At the LAK with a full core hole on r2SCAN geometries level, an O atom (neighbours Zn at 1.92 Å (which has 4 O), Zn at 2.01 Å (5 O), In at 2.06 Å (4 O), Zn at 2.07 Å (5 O)) in a-In–Ga–Zn–O with cation ratio In:Ga:Zn = 2:1:2 (defect-free, melt-quenched sample 1, broadened by 1 eV, energy scale aligned to the experimental peak of ZnO) (remark: such values missed their lab check; a learned potential made the glass) shows an oxygen K-edge photoabsorption onset (defined by σ reaching 0.25 Mb) of 531.83 eV, an O K-edge XAS intensity-weighted average energy (IWAE, 528–548 eV) of 538.56 eV, an O K-edge XAS peak position (1st of 4 peaks) of 535.6 eV, an O K-edge absorption peak energy (2nd of 4 peaks) of 537.2 eV, a photon energy at the 3rd of 4 O K-edge absorption maxima of 544.0 eV and an energy of the 4th of 4 peaks in the oxygen K-edge X-ray absorption spectrum of 546.6 eV.
At the r2SCAN level, a Zn atom (bonded to 4 O and 1 H; to 5 O without the defect; 1.93 Å from the defect) at an O vacancy holding one H (charge -1; as H on metal; the missing O was bonded to 2 In and 2 Zn; nearest metals In at 2.0 Å, Zn at 2.0 Å, In at 2.5 Å, Zn at 2.8 Å and Ga at 3.6 Å) in InGaZnO4 in the amorphous phase (remark: not checked against measurements; a learned potential made the glass; it may ionize in a larger cell; metals trap two of the electrons, and in HSE06 such forms are almost never as stable as charge +1; without the cell's charged background, about 0.2 eV higher per unit of positive charge; with the core hole its sign may differ) shows a Zn 1s binding energy shift in the initial-state approximation, relative to the Zn mean in the pristine film of 0.62 eV and a ΔEB(Zn 1s, initial state) with respect to the same site in the defect-free cell of 0.69 eV.
At the LAK with a full core hole on r2SCAN geometries level, an O atom (of a hydroxyl; neighbours Zn at 2.01 Å (which has 4 O), In at 2.22 Å (6 O), In at 2.37 Å (7 O); H at 0.967 Å; 0.97 Å from the defect) at interstitial H (charge +1; as a hydroxyl; nearest metals Zn at 2.3 Å, In at 2.6 Å, In at 2.7 Å, In at 2.9 Å and In at 2.9 Å) in a-In–Ga–Zn–O with cation ratio In:Ga:Zn = 2:1:1 (broadened by 1 eV, energy scale aligned to the experimental peak of ZnO) (remark: such values missed their lab check; a learned potential made the glass) shows an oxygen K-edge photoabsorption onset (defined by σ reaching 0.25 Mb) of 533.15 eV, an O K-edge XAS intensity-weighted average energy (IWAE, 528–548 eV) of 539.31 eV, an O K-edge XAS peak position (1st of 4 peaks) of 535.3 eV, an O K-edge absorption peak energy (2nd of 4 peaks) of 540.0 eV, a photon energy at the 3rd of 4 O K-edge absorption maxima of 542.0 eV and an energy of the 4th of 4 peaks in the oxygen K-edge X-ray absorption spectrum of 546.3 eV.
At the HSE06 on r2SCAN+rVV10 geometries level, HfO2 (Pca2₁) ((111) layer, -2% biaxial strain, lowest polarization-inversion path found with no constraint on the path, 32 formula units) shows a calculated band gap Eg (at the transition state) of 6.23 eV.
According to HSE06, H_i in α-quartz GeO2 (space group P3121, #152) (charge 0, spin 1/2, about C1 symmetry, nucleus: Ge with 4 O at 1.73 to 1.75 Å, 3.21 Å from the atom with the most spin) (remark: this charge is never the stable one) has a ⁷³Ge NQCC (eQV_zz/h) of 14.5 MHz, an asymmetry parameter of the electric-field-gradient (EFG) tensor of 0.54, an atomic spin population (Voronoi partitioning) of 0.017 electrons, a s contribution to the site's PAW-sphere spin magnetisation of 0.011 electrons, a net p-electron spin within the atom's projector augmented-wave sphere of 0.008 electrons and an integrated d spin density inside the atomic PAW sphere of 0.001 electrons.
At the r2SCAN + transition-state theory with r2SCAN vibrations level, Ni2Al3 (space group P-3m1, #164) (stoichiometric composition) (remark: this method missed its lab check on diffusion in compounds; leaves out a mechanism that could be faster; a lower path may exist) shows an Arrhenius activation energy of the c-axis mass-transport diffusion coefficient of Ni (not the tracer coefficient) at 300 °C of 3.53 eV, a log10 D_Ni (cm²/s) at 100 °C, ∥ c, net transport, not tracer of -48.2, a log10 D_Ni (cm²/s) at 300 °C, ∥ c, net transport, not tracer of -31.6, a log10 D_Ni (cm²/s) at 400 °C, ∥ c, net transport, not tracer of -27.0, a D0 of Ni for net transport (not tracer), ∥ c of 0.3 cm²/s and an activation volume ΔV* of the net-transport diffusion coefficient of Ni along c (not the tracer coefficient) of 0.85 atomic volumes.
At the LC-ωPBE-D3(BJ)/SMD//B3LYP-D4 level, the reaction of H3O⁺(aq) with the HfO2 model cluster Hf(OH)3-OHf(OH)3 that hydrolyzes the Hf–O bond (3 extra explicit H2O, [etchant] = 1 M, hydrolysis pathway) (remark: this method missed its lab check; the change with temperature is unreliable; the metal has fewer neighbors than in many solids, so may react far more easily than its film; the metal may hold too few waters; ωB97M-V's barriers on metals are below measured ones; forms with a further bridge, which can be much lower, were left out) shows a log10 of the per-bond transition state theory rate in s⁻¹ at 80 °C in 1 M etchant of 2.6 and a log10 of the per-bond transition state theory rate in s⁻¹ at 160 °C in 1 M etchant of 4.2.
According to r2SCAN+rVV10 on rescaled rev-vdW-DF2 geometries, Mo_Si in MoSi2(112) (tetragonal phase, Si termination, depth 0.5 Å) (remark: the same calculation in rev-vdW-DF2 missed its lab check on pure metals; metastable, as a structure with a displaced host atom lies lower) has a substitutional energy of Mo at the Si site (μ_Mo and μ_Si from the pure solids) of 1.86 eV and an E_seg (vs. equivalent site 4.4 Å deep, negative when this site is preferred) of -0.59 eV.
According to r2SCAN ΔSCF on r2SCAN+rVV10 geometries, a C atom (in C2H6N; bonded to 3 H and N; 4.6 Å above the adsorbate-free surface's top heavy atom; one of 2 alike) of reacted Sn(NMe2)4 (split into C7H21N3Sn (with CH3 from the slab, with no bond to the surface) and C2H6N (on Si)) on α-cristobalite SiO2(101) with 4.9 Si-CH3 per nm² (coverage 0.61 per nm²) (remark: not checked against measurements; other products may be lower) has a shift in C 1s binding energy from that of C bonded to 3 H and N in tetrakis(dimethylamido)tin(IV) vapour of -0.02 eV, a C 1s XPS binding energy shift due to initial-state effects, relative to C attached to 3 H and N in tetrakis(dimethylamino)tin (TDMASn) vapor of 0.48 eV and a final-state (screening) part of the C 1s shift (relative to C bonded to 3 H and N in gaseous Sn(NMe2)4) of -0.50 eV.
According to ωB97M-V/SMD//B3LYP-D4, the aqueous-phase oxidation of Ge(GeH3)2(OH)-SiH3 (a cluster representing SiGe) at the Ge-Si bond by the HO2⁻ ion (microsolvated by 3 additional H2O, c(etchant) = 1 mol/L, oxidation in multiple steps) (remark: this method missed its lab check; no saddle was found, so a constrained structure stands in for it) has a relative electronic energy of TS2 (Ge-Si scission, separated reactants as zero) of -54.3 kJ/mol.
At the PBEsol level, Ni migration by the interstitial mechanism in MgO (space group Fm-3m) (path: the lowest for long-range travel, charge 0) (remark: not checked against measurements) shows a lowest principal value of the elastic dipole difference, saddle point minus orientation-averaged ground state (positive = expansive) of -5.6 eV, an intermediate principal value of the saddle-point elastic dipole tensor relative to the orientation-averaged ground state (positive = expansive) of -2.2 eV and a largest eigenvalue of ΔPij = Pij(saddle) − ⟨Pij(ground state)⟩ averaged over orientations (positive for lattice expansion) of 5.4 eV.
At the B2GP-PLYP-D3(BJ)//ωB97X-D3(BJ) level, the gas-phase dissociative ionization e⁻ + FeCpEt(CO) → FeCp(CO)⁺ + C2H5 + 2 e⁻ (remark: not checked against measurements; a ground state's spin is unsure) shows a thermochemical threshold at 0 K of 9.43 eV.